Simulation summary

formula	space group	system	functional	¹⁴N isotropic hyperfine coupling constant [MHz]	¹⁴N dipolar HFCC A_dip (A∥ = A_iso + 2A_dip) [MHz]	¹⁴N nuclear quadrupole coupling constant [MHz]	∫(ρ↑ − ρ↓) dV over the atom's Voronoi cell [electrons]
beta-Si3N4	P63/m	vacancy–aluminum complex (VN–AlSi), charge -1, spin 1/2, on the N site with 3 Si at a mean 1.73 Å, about Cs symmetry, nucleus: N with 3 Si at 1.72 to 1.76 Å, 1.76 Å from the atom with the most spin, mean of 2 alike	DD-PBE0 on HSE06 geometries	16.2	2.12	-2.31	0.043